Calculated properties

monoclinic Ca3Al2P4 [C2/c, #15] by AM05 (remark: doubtful: it includes the strain energy of another functional's geometry) -> formation enthalpy -1.00 eV atom⁻¹
triclinic CH3N3O2Se [P-1, #2], cell parameters taken from CH3N3O2S by DFT-LDA (remark: doubtful) -> directionally averaged hole effective mass (harmonic mean) 3.964 mₑ
rhombohedral Mg7S2Se2Te3 [R3m, #160] by PBEsol+D3(BJ) -> computed energy gap 1.51 eV
monoclinic InGa3Te2Se2 [Cm, #8], ε_[010] = -1%, uniaxial by rev-vdW-DF2 (remark: doubtful: the gap is so narrow that the bands may be crossed or inverted) -> computed energy gap 0.13 eV
Bi3GaS3Te3 [Pm] by r2SCAN+rVV10 -> electron effective mass m* 0.28 mₑ
rhombohedral NpB2Si [R-3m, #166] by PBEsol+SOC -> net magnetization 0.72 Bohr magnetons per atom
rhombohedral MgFeCl6 [R-3, #148], in the ferromagnetic phase by GGA-PBEsol -> net magnetization 0.25 Bohr magnetons per atom
Fe5MnSi2 [P-4m2] by GGA-PBEsol -> atomic volume 10.5 Å3/atom
orthorhombic Mg3RuPd2InPb2 [Amm2, #38] by r2SCAN meta-GGA -> density of electronic states g(E) within roughly 0.2 eV on either side of the Fermi level 0.428 states/eV per atom, modulus of rigidity (Hill average) 26.20 GPa, Young's modulus (Voigt–Reuss–Hill average) 71.44 GPa, polycrystalline Poisson's ratio ν (Hill average) 0.364, v_L (polycrystal) 3.743 km s⁻¹, isotropic aggregate V_S 1.733 km s⁻¹
orthorhombic Li8SnPbO8 [Amm2, #38], cell parameters taken from Li8SnGeO8 by DFT-LDA -> computed energy gap 2.02 eV
CH3Br [Cmc21] by rVV10 -> formation enthalpy -0.27 eV atom⁻¹
Cs4IrS4 [C2/m], +1.5% uniaxial strain along [100] by r2SCAN+D3(BJ) (remark: not the ground state) -> atomic volume 34.6 Å3/atom
orthorhombic TaSi2 [Pnma, #62] by PET-OMat-S (machine-learned potential) -> formation enthalpy -0.39 eV atom⁻¹; vs experiment: TaSi2 (P6222): formation enthalpy -27.9 kcal/mol (298 K)
In5Te6 [C2/m], -4.5% biaxial strain in the (010) plane, other dimensions held by HSE06 hybrid DFT -> computed energy gap 0.00 eV
trigonal BaRuPtO6 [P-31m, #162] by GGA-PBEsol -> atomic volume 14.8 Å3/atom
tetragonal Ba5Sr3Ca2Zn2 [I4mm, #107], I4mm-ordered, unlike-pair fraction 29% by PET-OMat-S (machine-learned potential) -> atomic volume 47.7 Å3/atom
monoclinic SnS3 [P2_1/m, #11], at p = 1.5 GPa by DFT-LDA -> atomic volume 20.8 Å3/atom
double perovskite LiLa2NbO6, ε_[001] = -0.5%, uniaxial by r2SCAN meta-GGA -> E_strain 0.178 meV/atom, uniaxial stress (tension positive) -0.761 GPa
Cd2HgZnS4 [Cm] by SevenNet-0 (machine-learned potential) -> atomic volume 24.9 Å3/atom
cubic KHgBr3 [Pm-3m, #221] by HSE12s -> density of electronic states g(E) within roughly 0.2 eV on either side of the Fermi level 0.084 states/eV per atom, modulus of rigidity (Hill average) 9.33 GPa, Young's modulus (Voigt–Reuss–Hill average) 25.20 GPa, stiffness matrix element C11 46.08 GPa, stiffness matrix element C12 18.97 GPa, stiffness matrix element C44 7.24 GPa
trigonal In3Al3As2Sb4 [P3m1, #156] by PET-OMAD-S (machine-learned potential) -> bulk modulus 49 GPa
FeCoPt2 [P4/mmm], on the lattice of MoCoPt2 by AM05+SOC -> density of electronic states g(E) within roughly 0.2 eV on either side of the Fermi level 0.822 states/eV per atom, maximum spin magnetic moment on a single atom 3.012 Bohr magnetons, maximum absolute local orbital moment 0.090 Bohr magnetons
monoclinic C6Br4S4 [P2_1/c, #14] by r2SCAN+D3(BJ) -> density ρ 2.831 g cm⁻³, mean NN distance 1.606 Å, a 6.918 Å, unit-cell parameter b 5.979 Å, cell length c 15.65 Å, ∠(a, c) of the conventional cell 109.5 °
rhombohedral Sr3Sb2O4Te2 [R-3m, #166] by r2SCAN+D3(BJ) -> directionally averaged hole effective mass (harmonic mean) 0.277 mₑ